DFT results

MgCd3Te4 (space group Pm), neutral Cd vacancy (site 1 of 3), 32-atom cell; hybrid DFT (HSE06); computed widest DOS gap near the Fermi level EF: 1.625 eV; computed HOMO-LUMO gap: 0.000 eV; maximum site-projected spin moment: 0.269 μB
tetragonal palladium chromium telluride (PdCr₂Te₄) (space group I4₁/amd, no. 141); hybrid DFT (HSE06); DOS near EF (about ±0.4 eV): 0.438 states/eV per atom; spin polarisation near the Fermi level: -22.85 %; maximum site-projected spin moment: 3.409 μB
LaCuZnGa2 (space group I-4m2), Ni substituting for Cu, 1 in 5; PET-OMat-S (machine-learned potential); substitutional energy: -0.10 eV
trigonal BaPdSbO₆ (space group P312, no. 149), (112̄0) facet, t_film = 10.5 Å; mBEEF; valence band maximum below the vacuum level: 7.17 eV
orthorhombic PrSn₂ intermetallic (space group Cmmm, no. 65); DFT (r2SCAN); DOS near EF (about ±0.2 eV): 0.994 states/eV per atom; spin polarisation near the Fermi level: 48.39 %; maximum site-projected spin moment: 2.227 μB
tetragonal AgCu intermetallic (space group P4mm, no. 99); DFT-PBEsol; DOS near EF (about ±0.4 eV): 0.284 states/eV per atom
NbC2 (space group P63/mmc); HISS; DOS near EF (about ±0.4 eV): 0.262 states/eV per atom
monoclinic CdAtCl (space group C2, no. 5); DFT (r2SCAN); reciprocal of the direction-averaged inverse hole effective mass: 1.701 m₀; mixing enthalpy with respect to I4̄2d CdAt₂ and I4̄2d CdCl₂: 5.776 meV atom⁻¹